With DFT-r2SCAN, we obtain for Si [Fd-3m] (in biaxial tension in (100), equal strains in the plane, free along its normal) an ε$_⊥$ at biaxial strain ε$_∥$ = 19.5% of -23.7 % and an ε$_⊥$ at biaxial strain ε$_∥$ = 20% of -28.1 %. With DFT-r2SCAN, we obtain for an ordered alloy with boron at a site fraction x = 1/8 on the aluminum sublattice of aluminium nitride [P6$_3$mc, no. 186] (WZ structure, P3m1 Al$_7$BN$_8$ cell, charge state q = 0, (10$\bar{1}$0)[$\bar{1}$2$\bar{1}$0] shear loading, other σ$_{ij}$ = 0) (remark: past the peak, where the crystal may have given way) a normal strain ε$_n$ across the shear plane at γ = 13% of 1.8 %.